In3AlP3As [P3m1], on the lattice of Ga3AlP3As by PBEsol (remark: doubtful) => mean electronic dielectric constant ε$_{∞}$ 9.849, long-wavelength index of refraction (isotropic average) 3.138
zinc-blende BP, -4.5% biaxial strain parallel to (111), zero out-of-plane strain by PBE => mean electronic dielectric constant ε$_{∞}$ 9.206, long-wavelength index of refraction (isotropic average) 3.034, birefringence (n$_{e}$ − n$_{o}$) 0.059; vs expt.: unstrained BP (F-43m): refractive index = 3.251 (at 500 nm, 298 K); unstrained BP (zinc-blende, F-43m): electronic permittivity = 8.2
SnSSe [#10] by PBE+D3(BJ) (remark: doubtful) => mean electronic dielectric constant ε$_{∞}$ 10.19, long-wavelength index of refraction (isotropic average) 3.193
GaN by PBEsol => mean electronic dielectric constant ε$_{∞}$ 6.077, long-wavelength index of refraction (isotropic average) 2.465; vs expt.: electronic permittivity = 5.35 (hexagonal, 298 K), refractive index = 2.6 (at 400 nm)
monoclinic AlCl3 (aluminum chloride) [C2/m] by LDA => mean electronic dielectric constant ε$_{∞}$ 3.203, long-wavelength index of refraction (isotropic average) 1.790; vs expt.: refractive index = 1.56 (at 589 nm)
zinc-blende CdS [#216] by LDA (remark: doubtful) => mean electronic dielectric constant ε$_{∞}$ 6.889, long-wavelength index of refraction (isotropic average) 2.625; vs expt.: electronic permittivity = 5.27 (zincblende), refractive index = 2.5 (hawleyite, at 589 nm)
rock-salt MgS [Fm-3m], at 5 GPa by r²SCAN+D3(BJ)-ATM => mean electronic dielectric constant ε$_{∞}$ 4.938, long-wavelength index of refraction (isotropic average) 2.222, birefringence (n$_{e}$ − n$_{o}$) 0.000; vs expt.: MgS (B1, Fm-3m) at ambient pressure: refractive index = 2.271 (at 589 nm); MgS (rock-salt, Fm-3m) at ambient pressure: electronic permittivity = 5.11
Pb$_{3}$S$_{2}$Se [#139], under biaxial strain of +2.4% in the (001) plane by PBE (remark: doubtful) => mean electronic dielectric constant ε$_{∞}$ 16.45, long-wavelength index of refraction (isotropic average) 4.056
antiperovskite Na$_{3}$OCl, under biaxial strain of -2% in the (001) plane by PBE => mean electronic dielectric constant ε$_{∞}$ 2.881, long-wavelength index of refraction (isotropic average) 1.697, birefringence (n$_{e}$ − n$_{o}$) 0.006
Mg$_{3}$HgO$_{4}$ [#65], under biaxial strain of -1.5% in the (100) plane by PBE (remark: doubtful) => mean electronic dielectric constant ε$_{∞}$ 4.687
wurtzite AlSb by LDA (remark: doubtful) => mean electronic dielectric constant ε$_{∞}$ 11.57; vs expt.: AlSb (zincblende, F-43m): electronic permittivity = 10.24 (from refractive index)
Ti2O3 [R-3m], at 1.5 GPa by PBE (remark: doubtful) => mean electronic dielectric constant ε$_{∞}$ 4.424; vs expt.: Ti2O3 (R-3c) at ambient pressure: electronic permittivity = 31.2 (in the basal plane, IR reflectance oscillator fit)
γ-CuI [F-43m] by PBE (remark: doubtful) => mean electronic dielectric constant ε$_{∞}$ 6.314; vs expt.: electronic permittivity = 5.5 (optical dielectric constant)
Rb2ZrCl6 [Fm-3m], on the lattice of Cs2ZrCl6 by PBEsol => mean electronic dielectric constant ε$_{∞}$ 2.634, long-wavelength index of refraction (isotropic average) 1.623, birefringence (n$_{e}$ − n$_{o}$) 0.000
MgCdZn$_{2}$Te$_{4}$ [#6] by PBEsol (remark: doubtful) => mean electronic dielectric constant ε$_{∞}$ 8.211, long-wavelength index of refraction (isotropic average) 2.866
Tl$_{3}$Br$_{2}$I [#187], uniaxially strained by -0.5% along [0001] by AM05 => mean electronic dielectric constant ε$_{∞}$ 5.477, long-wavelength index of refraction (isotropic average) 2.340
zinc-blende AgI, initial structure: zinc blende by PBE+D3(BJ) => mean electronic dielectric constant ε$_{∞}$ 5.275; vs expt.: electronic permittivity = 4.72 (zinc blende)
AlN, in the GaN lattice by LDA => mean electronic dielectric constant ε$_{∞}$ 4.714, long-wavelength index of refraction (isotropic average) 2.171, birefringence (n$_{e}$ − n$_{o}$) 0.057; vs expt.: unstrained AlN (P63mc): electronic permittivity = 4.6, refractive index = 2.19 (at 589 nm)
Ca$_{2}$H$_{3}$PO$_{6}$ [#189] by PBEsol (remark: doubtful) => mean electronic dielectric constant ε$_{∞}$ 3.430, long-wavelength index of refraction (isotropic average) 1.852
ScIn$_{2}$BN$_{4}$ [#156] by PBEsol (remark: doubtful) => mean electronic dielectric constant ε$_{∞}$ 8.562, long-wavelength index of refraction (isotropic average) 2.926
Ag2SeBr6 [Fm-3m] by PBEsol (remark: doubtful) => mean electronic dielectric constant ε$_{∞}$ 7.491, long-wavelength index of refraction (isotropic average) 2.737
LiCaSb [#129] by PBEsol (remark: doubtful) => mean electronic dielectric constant ε$_{∞}$ 11.28, long-wavelength index of refraction (isotropic average) 3.358
gamma-Si$_{3}$N$_{4}$ by PBE => mean electronic dielectric constant ε$_{∞}$ 5.244, long-wavelength index of refraction (isotropic average) 2.290, birefringence (n$_{e}$ − n$_{o}$) 0.000; vs expt.: Si3N4 (amorphous): electronic permittivity = 3.8, refractive index = 2.05 (infrared)
α-NaAlO$_{2}$, under biaxial strain of +2.4% in the (0001) plane by PBE => mean electronic dielectric constant ε$_{∞}$ 3.030, long-wavelength index of refraction (isotropic average) 1.741, birefringence (n$_{e}$ − n$_{o}$) -0.087; vs expt.: unstrained NaAlO2 (Pna21): refractive index = 1.566 (at 589 nm)